Crystal	Space group	System	Method	Result
monoclinic Hf2Ti3B2C3	Cm, No. 8	-0.5% (010) biaxial strain	GGA-PBE	d_max from C to its first coordination shell 2.326 Å; out-of-plane strain ε_⊥ for the (010) orientation 0.207 %
monoclinic Ge3C	P2/m, No. 10	+1.2% (001) biaxial strain	r²SCAN	d_max from C to its first coordination shell 1.508 Å; out-of-plane strain ε_⊥ for the (001) orientation -0.789 %
Ta3Nb3C2N4	Cm	+2% biaxial strain in the (001) plane	GGA-PBEsol	d_max from C to its first coordination shell 2.260 Å; out-of-plane strain ε_⊥ for the (001) orientation -1.419 %
CrCTe	Pmn21	+1% biaxial strain in the (010) plane	GGA-PBE	d_max from C to its first coordination shell 2.181 Å; out-of-plane strain ε_⊥ for the (010) orientation -0.888 %
monoclinic Si2CGe	Cm, No. 8	-1.2% (010) biaxial strain	GGA-PBEsol	d_max from C to its first coordination shell 2.077 Å; out-of-plane strain ε_⊥ for the (010) orientation 1.227 %
triclinic PbC2O4	P-1, No. 2	+0.5% (001) biaxial strain	rev-vdW-DF2	d_max from C to its first coordination shell 1.277 Å; out-of-plane strain ε_⊥ for the (001) orientation -0.550 %
monoclinic ordered Ta0.5Nb1.5CN	Cm, No. 8	+1% axial strain in the [010] direction	DFT-LDA	d_max from C to its first coordination shell 2.158 Å; average transverse strain -0.403 %
monoclinic ordered Sn0.5Si4.5C	Cm, No. 8	-2% axial strain in the [010] direction	GGA-PBEsol	d_max from C to its first coordination shell 2.180 Å; average transverse strain 0.457 %
orthorhombic CsB2C6	Amm2, No. 38	+1.6% axial strain in the [010] direction	GGA-PBE	d_max from C to its first coordination shell 1.539 Å; average transverse strain -0.213 %
orthorhombic ordered TaW0.5Mo0.5C2	Amm2, No. 38	-	r²SCAN	d_max from C to its first coordination shell 2.288 Å
eta carbide (Fe2C)	-	-	GGA-PBEsol	d_max from C to its first coordination shell 1.923 Å
orthorhombic Hf2NbTi2C5	Imm2, No. 44	+1% (001) biaxial strain	r²SCAN	d_max from C to its first coordination shell 2.311 Å; out-of-plane strain ε_⊥ for the (001) orientation -0.473 %
orthorhombic Si2CSn	Pmm2, No. 25	at p = 12 GPa	GGA-PBE	d_max from C to its first coordination shell 1.867 Å; relative change in volume ΔV/V_0 -9.579 %
monoclinic HfZr4C2N3	Cm, No. 8	-0.8% (001) biaxial strain	GGA-PBE	d_max from C to its first coordination shell 2.326 Å; out-of-plane strain ε_⊥ for the (001) orientation 0.422 %
monoclinic Nb3WC2	Cm, No. 8	+1% axial strain in the [001] direction	r²SCAN	d_max from C to its first coordination shell 2.206 Å; average transverse strain -0.242 %
Ta4Ti3C7	Cm	-2% biaxial strain in the (001) plane	GGA-PBEsol	d_max from C to its first coordination shell 2.222 Å; out-of-plane strain ε_⊥ for the (001) orientation 1.227 %
monoclinic SiCO4	P21, No. 4	+1.6% (010) biaxial strain	r²SCAN	d_max from C to its first coordination shell 1.392 Å; out-of-plane strain ε_⊥ for the (010) orientation -0.289 %
Ta5NbC6	Pmmm	-3% biaxial strain in the (001) plane	GGA-PBE	d_max from C to its first coordination shell 2.239 Å; out-of-plane strain ε_⊥ for the (001) orientation 1.833 %
monoclinic CO2	C2, No. 5	-1.5% (001) biaxial strain	GGA-PBEsol	d_max from C to its first coordination shell 1.413 Å; out-of-plane strain ε_⊥ for the (001) orientation 1.027 %
ZrVC2	C2/m	-1.6% uniaxial strain along [100]	r²SCAN	d_max from C to its first coordination shell 2.350 Å; average transverse strain 0.458 %
orthorhombic HfTa4C5	Immm, No. 71	+1% axial strain in the [001] direction	r²SCAN	d_max from C to its first coordination shell 2.283 Å; average transverse strain -0.231 %
orthorhombic Nb2CN	Pmmm, No. 47	+0.75% axial strain in the [010] direction	GGA-PBE	d_max from C to its first coordination shell 2.233 Å; average transverse strain -0.187 %
Si7C3	Imm2	at 4 GPa	GGA-PBEsol	d_max from C to its first coordination shell 1.954 Å; relative change in volume ΔV/V_0 -2.932 %
monoclinic NbMoCN	C2, No. 5	-1% (001) biaxial strain	GGA-PBEsol	d_max from C to its first coordination shell 2.239 Å; out-of-plane strain ε_⊥ for the (001) orientation 0.659 %